reaction Ni(CH2CHCH2)(Cp)* + H* → Ni(Cp)* + CH3CHCH2* on Al/Ni-terminated NiAl(110) by RPBE//rev-vdW-DF2 (remark: this method puts whole depositions too far uphill) → reaction energy (each species adsorbed separately) -1.08 eV
amorphous Ga2O3, O atom (bonded to 3 Ga; to 4 Ga without the defect; 2.17 Å from the defect) at an O vacancy (charge 0; the missing O was bonded to 3 Ga; nearest metals Ga at 1.5 Å, Ga at 1.6 Å, Ga at 2.2 Å, Ga at 3.4 Å and Ga at 3.5 Å) by HSE06 on r²SCAN geometries (remark: such values missed their lab check; a learned potential made the glass) → quadrupole coupling C_Q of ¹⁷O 5.51 MHz
gas-phase reaction WPhF5 → WF5 + Ph by r²SCAN-D4//PBE0-D3(BJ) (remark: not checked against measurements) → bond dissociation enthalpy at 298 K 252.3 kJ/mol
amorphous In-Ga-Zn-O (In:Ga:Zn = 1:1:4), Zn atom (bonded to 4 O; 2.55 Å from the defect) at an O vacancy holding two H (charge +2; as one H on metal and a hydroxyl; the missing O was bonded to 1 Ga and 2 Zn; nearest metals Ga at 1.8 Å, Zn at 1.9 Å, Zn at 2.9 Å, Ga at 3.3 Å and Zn at 3.4 Å) by DFT (r2SCAN) (remark: such values missed their lab check; a learned potential made the glass; the sign means little, as η is near 1) → quadrupole coupling C_Q of ⁶⁷Zn -17.5 MHz, field-gradient asymmetry η 0.91
amorphous In-Ga-Zn-O (In:Ga:Zn = 1:3:2), Ga atom (bonded to 4 O; 2.87 Å from the defect) at interstitial H (charge +1; as a hydroxyl; nearest metals Zn at 2.4 Å, In at 2.5 Å, In at 2.8 Å, Ga at 2.9 Å and Zn at 2.9 Å) by LAK on r²SCAN geometries (remark: such values missed their lab check; a learned potential made the glass) → quadrupole coupling C_Q of ⁷¹Ga 33.1 MHz
low quartz (silica), hydrogen at an interstitial site complexed with hydrogen at an interstitial site, ground-state structure at each charge state q by DFT (r2SCAN) (remark: not checked against measurements) → lowest principal value of the elastic dipole (positive if it expands the crystal) (charge 0) 1.8 eV, middle principal value of the elastic dipole (positive if it expands the crystal) (charge 0) 4.3 eV, highest principal value of the elastic dipole (positive if it expands the crystal) (charge 0) 5.1 eV
7 atomic planes of N-terminated cubic (rock-salt) TiN(111) sandwiched between two bcc Mo(110) electrodes, from bottom to top, 10:9:10 cell coincidence, strain no more than 0.9%, close-packed rows aligned by DFT (r2SCAN) (remark: an idealized interface) → interlayer spacing (between the TiN and the upper Mo) 1.24 Å, shortest N-Mo distance (between the TiN and the upper Mo) 2.07 Å, shortest Ti-Mo distance (between the TiN and the upper Mo) 2.90 Å
BCl3 adsorbed on the Mo(110) surface by optB88-vdW//rev-vdW-DF2 (remark: the same calculation in rev-vdW-DF2 missed its lab check) → adsorption energy (negative if bound) -2.10 eV, formation energy (against HCl(g), BH3(g) and H2(g)) -4.52 eV
the gas-phase reaction Al(OMe)3 + H2O → Al(OH)(OMe)2 + MeOH by ωB97M-V//PBE0-D3(BJ) (remark: not checked against measurements; the saddle lies below the separated products; the reactants first form a complex; the barrier from the reactants' complex may be much higher) → activation enthalpy at 298 K (one step, from separated reactants) -58.3 kJ/mol, Gibbs energy of activation at 298 K and 1 bar (one step, from separated reactants) -16 kJ/mol, Gibbs energy of activation at 500 K and 1 bar (one step, from separated reactants) 14 kJ/mol, Gibbs energy of activation at 700 K and 1 bar (one step, from separated reactants) 44 kJ/mol
Si(111), with one OH on each top Si atom, reaction O-H* + MoO2Cl2 → O-MoO2Cl* + HCl (first ligand exchange), 1.15 nm² supercell by transition-state theory on rev-vdW-DF2//r²SCAN+rVV10 (remark: r2SCAN+rVV10 missed its lab check on barriers) → log10 of the rate constant of crossing the barrier in s⁻¹ (from the adsorbed state, 300 °C) 7.1, log10 of the rate constant of crossing the barrier in s⁻¹ (from the adsorbed state, 400 °C) 8.0
amorphous In2O3, O atom (neighbours In at 2.16 Å (which has 5 O), In at 2.16 Å (5 O), In at 2.17 Å (5 O), In at 2.24 Å (7 O)), defect-free melt-quenched model 1, after rearrangement to a lower-energy configuration, 1 eV broadening, energies calibrated against the measured peak of ZnO by r²SCAN with a full core hole (remark: such values missed their lab check; a learned potential made the glass) → onset of the O K-edge absorption (where the cross-section reaches 0.25 Mb) 531.65 eV, centroid of the O K-edge absorption (over 528 to 548 eV) 538.43 eV, peak energy of the O K-edge absorption (1st of 3 peaks) 533.3 eV, peak energy of the O K-edge absorption (2nd of 3 peaks) 540.3 eV, peak energy of the O K-edge absorption (3rd of 3 peaks) 543.9 eV
amorphous InGaZnO4, In atom (bonded to 6 O; 3.74 Å from the defect) at interstitial H (charge -1; as H on metal; nearest metals Zn at 1.8 Å, In at 1.8 Å, In at 2.6 Å, In at 3.2 Å and Ga at 3.3 Å) by DFT (r2SCAN) (remark: not checked against measurements; a learned potential made the glass; usually not the lowest form at this charge; includes a lasting rearrangement of the glass; without the cell's charged background, about 0.2 eV higher per unit of positive charge; with the core hole its sign may differ) → initial-state In 1s binding-energy shift (relative to its element's mean in the defect-free film) -0.61 eV, initial-state In 1s binding-energy shift (relative to the same atom without the defect) -0.05 eV
CsCl-type IrAl Σ17 (530)[001] STGB by RPBE (remark: not checked against measurements) → grain boundary energy 1.281 J/m²
elementary step Al(N(CH3)2)2I* → Al(N(CH3)2)2* + I* over the Al–Sc-terminated (111) surface of Al3Sc by harmonic transition-state theory on optB88-vdW//rev-vdW-DF2 (remark: the same calculation in rev-vdW-DF2 missed its lab check on barriers; no saddle, as the path falls straight to the products) → log10 of the backward rate constant in s⁻¹ (300 °C, per site at unit coverages) 9.9, log10 of the reaction probability per collision from the gas (300 °C) 0.0
a-GaZnO (Ga:Zn = 1:5), Zn atom (bonded to 3 O; to 4 O without the defect; 2.26 Å from the defect) at an O vacancy (charge +2; the missing O was bonded to 4 Zn; nearest metals Zn at 2.3 Å, Zn at 2.7 Å, Zn at 2.8 Å, Zn at 3.4 Å and Zn at 3.7 Å) by DFT (r2SCAN) (remark: not checked against measurements; a learned potential made the glass; without the cell's charged background, about 0.2 eV higher per unit of positive charge; with the core hole its sign may differ) → initial-state Zn 1s binding-energy shift (relative to its element's mean in the defect-free film) 1.23 eV, initial-state Zn 1s binding-energy shift (relative to the same atom without the defect) 1.21 eV
an O vacancy with added H near the interface of amorphous HfO2 on amorphous Al2O3, 0.1 Å into the amorphous Al2O3 from interface 1 by hybrid DFT (HSE06) (remark: one site in one model) → net spin moment (charge state +1) 0.00 μB, length of the H atom's shortest bond, to Hf (charge state +1) 1.897 Å, intrinsic atomic orbital (IAO) charge of the H atom (charge state +1) -0.33 e